Calculated properties

zinc-blende GaAs (space group F-43m), Br on As's site by DD-RSH-CAM (remark: not converged with the cell's size; spin-orbit coupling matters here, and is left out; a charge may not be stable) => (2+/+) charge transition level above the VBM 1.31 eV, (2+/+) charge transition level below the CBM 0.26 eV, (+/0) charge transition level above the VBM 1.34 eV, (+/0) charge transition level below the CBM 0.23 eV
Si0.5Ge0.5(100)-(2×1), with one H on each dimer atom, etch step (*Ge)(*GeH)(*Si)SiH + HF(g) → (*Ge)(*Si)SiHF + *GeH2 (HF breaking the Si-Ge dimer bond), at a site where one Si atom starts bonded to H at 1.49, Si at 2.36, Ge at 2.40, Ge at 2.45 Å, 1.22 nm² cell by r²SCAN+rVV10 (remark: this method missed its lab check on barriers; one random arrangement of the alloy) => activation energy from the adsorbed state 1.46 eV, ETS − E_separated reactants 1.23 eV, backward reaction barrier 2.41 eV, highest overall barrier between any state and a later state on the energy profile 1.46 eV
two-atom system of uncharged Br and Cd in free space, lowest potential curve found, separated-atom asymptote set to zero by scalar-relativistic ωB97M-V (remark: not checked against measurements) => interaction energy ΔE_int at 2.2 Å -1.123 eV, interaction energy ΔE_int at 2.4 Å -1.625 eV
vacancy-compensated Ca-doped Pca2₁ Hf0.5Zr0.5O2, Ca on 3.12% of cation sites and vacancies on 1.56% of O sites, (111) thin film, in-plane biaxial strain -3%, one Zr16Hf15CaO63 quasirandom supercell, homogeneous ferroelectric switching along the Pbcm path in which O²⁻ penetrates the cation planes by DFT (PBEsol) (remark: not checked against measurements) => energy barrier for polarization reversal 126.5 meV per formula unit, energy of the switched state referenced to the as-built state, dopants staying on the same sites 2.3 meV per formula unit, ferroelectric polarization Ps along c, half of the total reversal 2P_s 64.7 μC/cm²
amorphous In-Ga-Zn oxide (In:Ga:Zn = 5:1:6), In atom (bonded to 4 O; to 6 O without the defect; 2.60 Å from the defect) at an O vacancy (charge 0; the missing O was bonded to 4 In; nearest metals In at 1.5 Å, In at 2.1 Å, In at 2.2 Å, In at 2.6 Å and Zn at 3.7 Å) by LAK on r²SCAN geometries (remark: such values missed their lab check, which had only other elements; a learned potential made the glass) => C_Q (e²qQ/h) of ¹¹⁵In 386 MHz
gas-phase dissociative electron attachment e⁻ + AlH(OMe) → Al(OMe) + H⁻ by r²SCAN-D4//ωB97X-D3(BJ) (remark: not checked against measurements) => thermochemical reaction threshold ΔE(0 K) 0.98 eV
cyclo[C(C(CH)(CH3))CHCHC(CH3)CHCH]* on Ru(10-11) by r²SCAN+rVV10//rev-vdW-DF2 (remark: the same calculation in rev-vdW-DF2 missed its lab check) => formation energy w.r.t. CH4(g) + H2(g) 7.15 eV
diamond (C), N_C-H_i pair, charge 0, C3v symmetry, local vibrational mode: the 2nd highest of 2, a bend or wag of H across its bonds to C and N, 2-fold degenerate by HSE06 at r²SCAN's lattice => vibrational frequency in the harmonic approximation 1454 cm⁻¹
beta-Ga2O3 (space group C2/m), Pt migration by the interstitial mechanism, path: the lowest for long-range travel along one line, charge +2 by r2SCAN meta-GGA (remark: a rival form or path lies close; not checked against measurements) => migration barrier at a hydrostatic volumetric strain of -1.5% 1.179 eV, migration barrier at a hydrostatic volumetric strain of +1.5% 1.169 eV, Em at -2% biaxial (001) in-plane strain 1.272 eV, Em at +2% biaxial (001) in-plane strain 1.124 eV, diffusion barrier under uniaxial [100] loading, strain -1% 1.133 eV, diffusion barrier under uniaxial [100] loading, strain +1% 1.215 eV
interstitial F in amorphous Ga-Zn-O with an Ga/Zn atomic ratio of 1/5, site of a twofold-coordinated fluoride anion at charge -1, F–Zn distances of 1.95 and 2.08 Å, Fermi energy at the conduction band edge, with respect to ½F2 by HSE06 (relaxed in HSE06) (remark: a learned potential made the glass; not checked against measurements; one site in one model) => energy of formation for charge state -1 -3.87 eV
HfCl4 adsorbed on low-cristobalite SiO2(101) with a surface F density of 4.9 nm⁻², undissociated, 0.61 molecules/nm² by r²SCAN+rVV10 (remark: not checked against measurements) => electronic adsorption energy ΔE_ads, exothermic negative -0.45 eV
non-crystalline HfO2 with 6.7 surface OH groups per square nanometer, reaction O-H* + MoCl5 → O-MoCl4* + HCl at a full inhibitor layer of (dimethylamino)trimethylsilane (bound by SiMe3(NMe2) + H* → SiC3H9* + C2H7N; 2.5 per nm²), in-plane cell area 1.19 nm², pressure of the gas 10 Pa by transition-state theory on optB88-vdW//r²SCAN+rVV10 (remark: not checked against measurements; a product has no bond to the surface, and might desorb; a surface atom is drawn up, over an unknown barrier; from a constrained structure, not a true saddle; one patch of a glass that a learned potential made; the separated products may be too high; with estimated vibrations) => log10 of the net rate per site in s⁻¹ at 250 °C, for this reaction in the absence of competing ones -0.4, log10 of the net rate per site in s⁻¹ at 400 °C, for this reaction in the absence of competing ones -0.7, log10 of the net rate per site in s⁻¹ at 550 °C, for this reaction in the absence of competing ones -1.0
bare TiN(100), C atom (bonded to H, C and N; 4.3 Å above the adsorbate-free surface's top heavy atom) of intact adsorbed imidazole, coverage 0.86 per nm² by r²SCAN ΔSCF on r²SCAN+rVV10 geometries (remark: its lab check passed, but had no case like this; the hole is probably overscreened in this small cell; a charge-transfer final state, so the main line may lie higher) => C 1s core-electron binding energy (CEBE) from EF on a scale anchored to one measured line 286.54 eV
In1 P1, point defect V_In, charge 0, spin 1/2, about Cs symmetry, nucleus: In with 4 P at 2.56 to 2.57 Å, 4.36 Å from the atom with the most spin, mean of 2 alike by r²SCAN on HSE06 geometries (remark: a lower, rearranged state exists; the state is in doubt; the isotropic part lacks core polarization; in a test radical the isotropic part was over 25% off the all-electron value) => isotropic hyperfine coupling constant a_iso for ¹¹⁵In 211 MHz, ¹¹⁵In dipolar hyperfine coupling T (A∥ = A_iso + 2T) 7.43 MHz
C1 W1 (space group P-6m2, No. 187), freestanding 0.87-nm-diameter nanowire oriented along the [0001] direction, 16 atoms per unit cell, composition W8C8 by r2SCAN meta-GGA (remark: not checked against measurements; magnetic here, unlike the bulk, perhaps spuriously) => energy ΔE above the bulk crystalline phase (T = 0 K) 1.110 eV/atom, excess energy per unit nominal surface area at 0 K 3.68 J/m²
first intermediate in the aqueous cleavage of the Si-Si bond of SiH(OH)2-SiH3 (a cluster model of silicon) by OH⁻, 3 further explicit waters, etchant at 1 mol/L, associative path; at this point: adduct by ωB97M-V/SMD//B3LYP-D4 => WBI of the Si–Si bond to the leaving group 0.87, IAO-derived charge of the silicon center 1.27 e, IAO partial charge of the leaving silicon atom 0.24 e
H interstitial near where pseudomorphic Al0.25Ga0.75N meets the (0001) face of GaN, 5.0 Å into the Al0.25Ga0.75N from interface 1, the Ga face, (0001), of GaN against Al0.25Ga0.75N, bonded to 1 N at charge +1, bonded to 1 Al + 2 Ga at charge -1 by HSE06 hybrid DFT (remark: one site in one model; this method missed its lab check) => effective correlation energy U_eff at charge state 0 -1.61 eV
S-phase Al2CuMg by RPBE + Boltzmann transport (remark: the same calculation in r2SCAN missed its lab check) => a-axis phonon-limited resistivity at 673 K 14.6 μΩ·cm, b-axis phonon-limited resistivity at 673 K 22.6 μΩ·cm, ρph along the c axis at 673 K 13.6 μΩ·cm, directionally averaged electron-phonon resistivity at 673 K 16.1 μΩ·cm
bare (110) face of tungsten, reaction MoCl5 → MoCl4* + Cl* at a full inhibitor layer of iodoethane (bound by EtI → C2H4* + I* + ½ H2; 2.7 per nm²), less one molecule per cell,, 1.48 nm² supercell by r²SCAN+rVV10 (remark: not checked against measurements; an unconfirmed saddle; the inhibitors move aside, over an unknown barrier; the reference layer relaxed to a lower form) => energy of the transition state with respect to the separated reactants -5.57 eV, activation barrier from the adsorbed state 0.29 eV, transition-state destabilization by the inhibitor (positive if raised), inhibited minus uninhibited surface at their respective best sites 1.19 eV
the gas-phase dissociative ionization e⁻ + SnMe(vinyl) → SnMe + C2H3⁺ + 2 e⁻ by B2GP-PLYP-D3(BJ)//ωB97X-D3(BJ) (remark: not checked against measurements) => thermochemical reaction threshold ΔE(0 K) 11.39 eV
gas-phase reaction GaMe2(SiH3) → GaMe2 + SiH3 by r²SCAN-D4//PBE0-D3(BJ) (remark: not checked against measurements) => bond dissociation energy at 298 K (as an enthalpy) 270.5 kJ/mol
the aqueous conversion of [Si(C6H6O7)(OH)3]⁻ (trigonal bipyramidal, singlet, ligand bound by 1 alcohol O and 1 carboxyl O, protonated at carboxyl O ×2) to [Si(C6H5O7)(OH)2]⁻ (square pyramidal, singlet, ligand bound by 1 alcohol O and 2 carboxyl O, protonated at carboxyl O), balanced by liquid water; ligand, in any protonation state: citrate by r²SCAN-D4/SMD//B3LYP-D4 with no outer waters (remark: not checked against measurements) => standard Gibbs energy change at 25 °C 10.3 kJ/mol
two-atom system of uncharged Kr and Hf in free space, lowest-energy electronic solution found, head-on encounter, energy as ECM by scalar-relativistic PBE0 (remark: not checked against measurements; lacks spin-orbit coupling, which matters here) => apsis of the collision at 1 eV 2.458 Å, apsis of the collision at 3 eV 2.137 Å, apsis of the collision at 10 eV 1.802 Å, apsis of the collision at 30 eV 1.502 Å, apsis of the collision at 100 eV 1.188 Å
Ga1 N1, point defect N_Ga, M_tot = 0 μ_B at q = 0, M_tot = 1 μ_B at q = -1, metastable state at q = 0 by r2SCAN meta-GGA (remark: from an extrapolated curve; such barriers missed their lab check, and real ones can be far lower) => Eb,p (classical, CC diagram, q = -1 before capture) 0.45 eV